Computed values

Within revTPSS, ScNi2 (space group Fd-3m) is found to have a density of states within about 0.4 eV of the Fermi energy of 0.780 states/eV per atom.
monoclinic Hf2ZrTiS2Se6 (space group Cm, no. 8) was studied in PET-OMat-S (machine-learned potential) (remark: doubtful: it includes the strain energy of another functional's geometry), where its E_form equals -1.3 eV atom⁻¹.
Ge substituting for Si (next to 2 Mo, 6 Si and 4 Ti) in TiMoSi2 (space group Pmm2) (1 in 16) was studied in DFT (PBEsol), where its density of states within about 0.4 eV of the Fermi energy equals 0.461 states/eV per atom.
Within DFT (PBE), the (10-10) surface of wurtzite MgO (space group P63mc) (11.5 Å film) is found to have a surface energy of 1.3 J/m². As measured, MgO (Fm-3m) has a mean surface energy of 1 J/m² (298 K).